{"formula": "amorphous SiO2 with 4.1 OH per nm²", "case": "surface O atom (bonded to Si, and to Hf of the adsorbate; accepting an H bond from O; 0.4 Å below the adsorbate-free surface's top heavy atom) beside reacted Hf(NEtMe)4 (turned into C12H33HfN4 (with H from the slab, on O)), coverage 0.69 per nm²", "xc": "PBEsol ΔSCF on r2SCAN+rVV10 geometries", "remark": "its lab check passed, but had no case like this; one small patch, and a learned potential made the glass; the surface is metastable, as it has a lower form; other products may be lower", "O 1s core-level binding energy (CLBE, from the surface's pre-adsorption vacuum level, aligned to one measured peak) [eV]": 536.39, "E_B(O 1s) − E_B(substrate O 1s) [eV]": -1.77}
{"formula": "HF-mediated Ga–P bond scission in the GaP model cluster Ga(OH)2(H2O)-PH2 in water", "case": "1 further explicit water, etchant at 1 mol/L, a path on which the metal first binds the new group", "xc": "B3LYP-D4/C-PCM", "remark": "this method missed its lab check; the metal has fewer neighbors than in many solids, so may react far more easily than its film; the metal may hold too few waters; ωB97M-V's barriers on metals are below measured ones", "Gibbs energy change at 25 °C on going from the structure at the foot of the ωB97M-V barrier to the one at its top [kJ mol⁻¹]": 60.4}
{"formula": "the gas-phase reaction MoF6 + Si(NH2)(OSiH3)3 → Mo(NH2)F5 + SiF(OSiH3)3", "case": "second reactant: a molecular model of an amino group on oxide; surface modeled: silicon oxynitride", "xc": "ωB97M-V//ωB97X-D3(BJ)", "remark": "not checked against measurements", "enthalpy change from reactants to products at 298 K [kJ mol⁻¹]": -54.6, "reaction Gibbs energy Δ_rG at 100 °C and 1 bar [kJ mol⁻¹]": -56.2, "reaction Gibbs energy Δ_rG at 200 °C and 1 bar [kJ mol⁻¹]": -56.6, "reaction Gibbs energy Δ_rG at 300 °C and 1 bar [kJ mol⁻¹]": -56.9, "reaction Gibbs energy Δ_rG at 400 °C and 1 bar [kJ mol⁻¹]": -57.1}
{"formula": "antipolar orthorhombic (Pbca) Hf0.5Zr0.5O2 doped with 6.25 cat.% Lu, charge-compensated by oxygen vacancies on 1.56% of the O sites", "case": "stress-free, one quasi-random Hf15Zr15Lu2O63 cell", "xc": "DFT-LDA", "remark": "not checked against measurements", "calculated E_g (counting any defect levels) [eV]": 3.44}
{"formula": "gas-phase dissociative ionization e⁻ + WEtF5 → WEtF4 + F⁺ + 2 e⁻", "xc": "r2SCAN-D4//ωB97X-D3(BJ)", "remark": "not checked against measurements", "thermochemical threshold at 0 K [eV]": 22.13}
{"formula": "an interstitial O2 molecule in amorphous In-Ga-Zn oxide (In:Ga:Zn = 1:1:4)", "case": "at a site beside a void where it rests at charge 0 as a triplet O2 molecule, with O bonded to no metal, and O bonded to no metal", "xc": "DD-PBE0", "remark": "a learned potential made the glass; not checked against measurements, and a related check on crystals missed; one site in one model", "(0/2−) thermodynamic transition level below the conduction band edge [eV]": 0.92, "(0/−) thermodynamic transition level below the conduction band edge [eV]": 1.18, "(−/2−) thermodynamic transition level below the conduction band edge [eV]": 0.65}
{"formula": "CsCl-type IrAl(110) with a thin melt-quenched Si3N4 cap", "case": "layer of 47 atoms per nm², mean of 2 samples, 101 Å² surface cell", "xc": "PBEsol + Boltzmann transport", "remark": "the same calculation in r2SCAN missed its lab check on pure metals; a learned potential made the layer; a wider cell would probably scatter more", "1 − p, with p the Fuchs specularity parameter (0 for specular reflection)": 0.486, "surface-scattering contribution to the resistivity–thickness product per surface, thick-film limit, averaged over current directions [μΩ cm nm]": 19.83, "(ρ − ρ_bulk)·d per surface of a thick film, current parallel to [001] [μΩ cm nm]": 14.82, "(ρ − ρ_bulk)·d per surface of a thick film, current parallel to [1-10] [μΩ cm nm]": 24.67}
{"formula": "amorphous WO3 with 4.1 OH per nm² (a model of tungsten's native oxide)", "case": "reaction Si(nPr)(OMe)3 → Si(nPr)(OMe)2* + OMe* (Si(nPr)(OMe)3 = trimethoxy(propyl)silane), 1.46 nm² cell", "xc": "r2SCAN+rVV10", "remark": "one patch of a glass that a learned potential made", "d(Si–O) of the new bond in the product [Å]": 1.64, "d(O–W) of the new bond in the product [Å]": 1.87}
{"formula": "PdSi", "sg": "Pnma", "xc": "RPBE", "remark": "not checked against measurements", "Schottky formation energy per f.u. (isolated vacancies) [eV]": 1.49, "energy to form two complementary antisites, unbound and far apart [eV]": 2.85, "E_f(V_Pd + Pd_i) at infinite separation [eV]": 2.65, "E_f(V_Si + Si_i) at infinite separation [eV]": 3.52}
{"formula": "decomposition SiF3CH3* → SiF2CH3* + F* over MnP-structured RhSi (011), Si termination, axes b < a < c", "xc": "rev-vdW-DF2", "remark": "not checked against measurements", "energy change of the surface reaction, each species adsorbed on its own [eV]": -0.71}
{"formula": "amorphous form of InGaZnO4", "case": "O atom (neighbours Zn at 1.96 Å (which has 4 O), Zn at 2.03 Å (4 O), In at 2.19 Å (6 O), In at 2.23 Å (6 O); 2.58 Å from the defect) at an O vacancy (charge +2; the missing O was bonded to 1 Ga and 2 Zn; nearest metals Zn at 2.2 Å, Ga at 2.5 Å, Zn at 2.8 Å, Ga at 3.1 Å and Ga at 3.5 Å), 1 eV broadening, energy scale calibrated to ZnO's measured peak", "xc": "r2SCAN with a full core hole", "remark": "not checked against measurements; a learned potential made the glass", "cross section at the 1st of 3 maxima in the O K-edge NEXAFS spectrum [Mb]": 1.36, "maximum cross-section σ_max of O K-edge absorption peak 2 of 3 [Mb]": 0.64, "O K-edge XAS peak height (absolute cross section, 3rd of 3 peaks) [Mb]": 0.62}
{"formula": "reaction Ir(Cp)* → Ir* + (Cp)* on Ir(111) precovered with 5.8 O per nm²", "case": "1.03 nm² cell", "xc": "rev-vdW-DF2", "remark": "this method missed its lab check on clean surfaces' barriers; DFT didn't follow the whole path", "energy barrier for the surface reaction from the adsorbed initial state [eV]": 2.27, "E_a,rev (from separately adsorbed products) [eV]": 1.95, "ΔE_a,app (covered − clean), with gas-phase reference states [eV]": 1.35}
{"formula": "Al adatom on Al-terminated D023 Al3Zr(112)", "case": "ideal cut, lowest-energy termination", "xc": "PBEsol + transition-state theory with r2SCAN vibrations", "remark": "the same calculation in r2SCAN missed its lab check on pure metals' adatoms", "log10 of the surface-defect hopping diffusivity in cm²/s at 300 °C, parallel to [-110]": -3.4, "log10 of the surface diffusion coefficient for mass transport times layer thickness, δD_s in cm³/s, at 100 °C along [-110] for the stoichiometric crystal": -20.4, "log10 of the surface diffusion coefficient for mass transport times layer thickness, δD_s in cm³/s, at 300 °C along [-110] for the stoichiometric crystal": -16.5, "log10 of the surface diffusion coefficient for mass transport times layer thickness, δD_s in cm³/s, at 400 °C along [-110] for the stoichiometric crystal": -15.5}
{"formula": "amorphous multicomponent oxide with In, Ga and Zn cations in a mole ratio of 4:2:3", "case": "In atom (bonded to 5 O; 3.12 Å from the defect) at interstitial H (charge -1; as H on metal; nearest metals Zn at 1.7 Å, In at 2.0 Å, Ga at 2.5 Å, Zn at 3.0 Å and In at 3.1 Å)", "xc": "HSE06 on r2SCAN geometries", "remark": "such values missed their lab check, which had only other elements; a learned potential made the glass; usually not the lowest form at this charge; includes a lasting rearrangement of the glass", "quadrupole coupling constant C_Q of ¹¹⁵In [MHz]": 179}
{"formula": "trigonal yttrium oxide fluoride", "case": "W substituting for Y (W_Y)", "xc": "r2SCAN with HSE06 band edges", "remark": "spin-orbit coupling matters here, and is left out; less sure for a partly filled d or f shell; the host's gap may be too narrow", "(−/2−) thermodynamic transition level above the valence band edge [eV]": 5.36, "(−/2−) thermodynamic transition level below the conduction band edge [eV]": 1.28}
{"formula": "4H-SiC", "sg": "P63mc", "case": "C on Si's site next to interstitial O, 4H polytype, charge 0, on the Si site with 4 C at 1.88 to 1.89 Å and the C site with 4 Si at 1.88 to 1.90 Å", "xc": "r²SCAN", "Bader charge of one C atom 2.6 Å from the defect center [e]": -2.01, "Bader charge of one Si atom 2.6 Å from the defect center [e]": 2.71, "Bader charge of one C atom 2.8 Å from the defect center [e]": -2.76, "Bader charge of one C atom 3.0 Å from the defect center [e]": -2.70, "Bader charge of one C atom 3.4 Å from the defect center [e]": -2.75, "Bader charge of one Si atom 3.5 Å from the defect center [e]": 2.71}